{"formula": "Sc8C3N", "sg": "#166", "xc": "r2SCAN", "elastic constant (C11) [GPa]": 231, "elastic constant (C12) [GPa]": 58.8, "elastic constant (C13) [GPa]": 27.2, "elastic constant (C33) [GPa]": 172, "elastic constant (C44) [GPa]": 34.4, "elastic constant (C14) [GPa]": 11.1}
{"formula": "Ba2MgO3", "sg": "#15", "xc": "r2SCAN", "elastic constant (C46) [GPa]": -2.6}
{"formula": "VMoO5", "sg": "#85", "xc": "r2SCAN+U+rVV10", "elastic constant (C16) [GPa]": 1.5}
{"formula": "Au2In2Bi", "sg": "Cmc21", "xc": "r2SCAN", "remark": "elastically unstable", "elastic constant (C11) [GPa]": 94.3, "elastic constant (C12) [GPa]": 56.4, "elastic constant (C13) [GPa]": 70.2, "elastic constant (C22) [GPa]": 76.5, "elastic constant (C23) [GPa]": 47.5, "elastic constant (C33) [GPa]": 62.0}
{"formula": "TmNiIn", "sg": "P-62m", "xc": "r2SCAN", "elastic constant (C11) [GPa]": 136, "elastic constant (C12) [GPa]": 81.2, "elastic constant (C13) [GPa]": 85.7, "elastic constant (C33) [GPa]": 115, "elastic constant (C44) [GPa]": 59.7}
{"formula": "TiAu6In", "sg": "#12", "xc": "r2SCAN", "elastic constant (C46) [GPa]": -3.4}
{"formula": "Zr6FeAs2", "sg": "#189", "xc": "r2SCAN", "elastic constant (C11) [GPa]": 207, "elastic constant (C12) [GPa]": 89.5, "elastic constant (C13) [GPa]": 90.8, "elastic constant (C33) [GPa]": 148, "elastic constant (C44) [GPa]": 79.9}
{"formula": "C12H10ClNO2Ru", "sg": "#2", "xc": "r2SCAN+rVV10", "elastic constant (C44) [GPa]": 12.1, "elastic constant (C55) [GPa]": 6.5, "elastic constant (C66) [GPa]": 6.9, "elastic constant (C14) [GPa]": 0.1, "elastic constant (C15) [GPa]": -1.3, "elastic constant (C16) [GPa]": 0.4}
{"formula": "In2AlCrS6", "sg": "#15", "xc": "r2SCAN", "elastic constant (C11) [GPa]": 111, "elastic constant (C12) [GPa]": 44.1, "elastic constant (C13) [GPa]": 44.2, "elastic constant (C22) [GPa]": 141, "elastic constant (C23) [GPa]": 56.1, "elastic constant (C33) [GPa]": 131}
{"formula": "C18H12CrF6", "sg": "#2", "xc": "r2SCAN+rVV10", "elastic constant (C24) [GPa]": -3.1, "elastic constant (C25) [GPa]": 1.6, "elastic constant (C26) [GPa]": 2.3, "elastic constant (C34) [GPa]": 3.6, "elastic constant (C35) [GPa]": 0.2, "elastic constant (C36) [GPa]": 1.0}
{"formula": "Mg3Ti4(PO4)6", "sg": "#2", "xc": "r2SCAN+U", "elastic constant (C45) [GPa]": -2.7, "elastic constant (C46) [GPa]": -1.1, "elastic constant (C56) [GPa]": 1.9}
{"formula": "LaZn11Ga", "sg": "#12", "xc": "r2SCAN", "elastic constant (C11) [GPa]": 122, "elastic constant (C12) [GPa]": 58.2, "elastic constant (C13) [GPa]": 60.3, "elastic constant (C22) [GPa]": 152, "elastic constant (C23) [GPa]": 54.4, "elastic constant (C33) [GPa]": 158}